First-principles data

the gas-phase reaction HF + SiH(NH2)3 → H2 + SiF(NH2)3, second reactant: a molecular model of a hydride on nitride; surface modeled: silicon nitride; ωB97X-D3(BJ); reaction entropy at 298 K and 1 bar: -23.4 J/(mol K); zero-point contribution to the reaction enthalpy: -12.2 kJ/mol
gas-phase reaction SiCl(CH3)3 + Si(O)(OSiH3)2 → Si(CH3)3(OSiCl(OSiH3)2), second reactant: a molecular model of a silanone, which is an Si=O; surface modeled: silica; ωB97X-D3(BJ); reaction entropy at 298 K and 1 bar: -169.4 J/(mol K); zero-point contribution to the reaction enthalpy: 6.3 kJ/mol
the gas-phase oxidative addition Pt(CH3)2(CO) + HCl → PtH(CH3)2Cl(CO); ωB97X-D3(BJ) (remark: a species has a lower, rearranged form); reaction entropy at 298 K and 1 bar: -141.4 J/(mol K); zero-point contribution to the reaction enthalpy: 11.6 kJ/mol
gas-phase reaction SiCl3(CH2CH2CH3) + cyclo[NHSiH2NHSiH2] → SiCl2(CH2CH2CH3)(cyclo[NSiH2NHSiH2]) + HCl, second reactant: a molecular model of a silazane ring of two Si; surface modeled: silicon nitride; ωB97X-D3(BJ) (remark: a structure keeps a stray imaginary mode); reaction entropy at 298 K and 1 bar: -22.7 J/(mol K); zero-point contribution to the reaction enthalpy: -8.7 kJ/mol
gas-phase reaction MoOF4 + Si(OH)(CH3)(OSiH3)2 → Mo(OSi(CH3)(OSiH3)2)(OH)F4, second reactant: a molecular model of a silanol beside a methyl; surface modeled: a low-k organosilicate; ωB97X-D3(BJ); reaction entropy at 298 K and 1 bar: -193.2 J/(mol K); zero-point contribution to the reaction enthalpy: 5.9 kJ/mol
gas-phase oxidative insertion of Ir(Me-amd)(CO)2 into NH3 to form IrH(Me-amd)(NH2)(CO)2, Me-amd: N,N'-dimethylacetamidinate; ωB97X-D3(BJ); reaction entropy at 298 K and 1 bar: -164.9 J/(mol K); zero-point contribution to the reaction enthalpy: 3.9 kJ/mol
the gas-phase reaction HfCl4 + Si(OH)(OSiH3)3 → Hf(OH)Cl3 + SiCl(OSiH3)3, second reactant: a molecular model of a lone silanol; surface modeled: silica; ωB97X-D3(BJ); reaction entropy at 298 K and 1 bar: 19.6 J/(mol K); zero-point contribution to the reaction enthalpy: -3.5 kJ/mol
gas-phase ligand-exchange reaction CuCl + Al(CH3)3 → Cu(CH3) + Al(CH3)2Cl; ωB97X-D3(BJ); reaction entropy at 298 K and 1 bar: 4.3 J/(mol K); zero-point contribution to the reaction enthalpy: 1.4 kJ/mol
gas-phase ligand-exchange reaction ScBr3 + Al(CH3)3 → Sc(CH3)Br2 + Al(CH3)2Br; ωB97X-D3(BJ); reaction entropy at 298 K and 1 bar: 27.2 J/(mol K); zero-point contribution to the reaction enthalpy: -2.7 kJ/mol
gas-phase silylation SiH(N(CH3)2)3 + SiH4 → CH3N(CH3)Si(N(CH3)2)(SiH3)N(CH3)CH3 + H2; ωB97X-D3(BJ); reaction entropy at 298 K and 1 bar: -12.9 J/(mol K); zero-point contribution to the reaction enthalpy: -11.9 kJ/mol
gas-phase abstraction Pt(CH3)3Cp + H → Pt(CH2)(CH3)2Cp + H2; ωB97X-D3(BJ); reaction entropy at 298 K and 1 bar: 17.5 J/(mol K); zero-point contribution to the reaction enthalpy: -10.5 kJ/mol
silyl-transfer reaction Zn(C2H5)2 + SiHCl3 → Zn(SiCl3)(C2H5) + C2H6 in the gas phase; ωB97X-D3(BJ); reaction entropy at 298 K and 1 bar: -11.4 J/(mol K); zero-point contribution to the reaction enthalpy: 6.1 kJ/mol
the gas-phase oxidative addition Ru(C6H6) + CH3CH2I → Ru(C2H5)(C6H6)I; ωB97X-D3(BJ) (ωB97X-V for some structures); reaction entropy at 298 K and 1 bar: -184.6 J/(mol K); zero-point contribution to the reaction enthalpy: 7.5 kJ/mol
gas-phase oxidative addition Ir(EtCp) + NH3 → IrH(EtCp)(NH2); ωB97X-D3(BJ); reaction entropy at 298 K and 1 bar: -176.0 J/(mol K); zero-point contribution to the reaction enthalpy: 7.8 kJ/mol
bimolecular gas-phase addition step BH3 + RuO4 → RuH(O)3(BH2O); ωB97X-D3(BJ) (remark: a species has a lower, rearranged form); reaction entropy at 298 K and 1 bar: -121.2 J/(mol K); zero-point contribution to the reaction enthalpy: 10.6 kJ/mol
abstraction SiH3N(CH3)2(g) + OH(g) → SiH3N(CH2)(CH3)(g) + H2O(g); ωB97X-D3(BJ); reaction entropy at 298 K and 1 bar: 17.0 J/(mol K); zero-point contribution to the reaction enthalpy: -3.1 kJ/mol
abstraction reaction Ga(C2H5)3 + H → Ga(CH3CH)(C2H5)2 + H2 in the gas phase; ωB97X-D3(BJ); reaction entropy at 298 K and 1 bar: 26.7 J/(mol K); zero-point contribution to the reaction enthalpy: -7.1 kJ/mol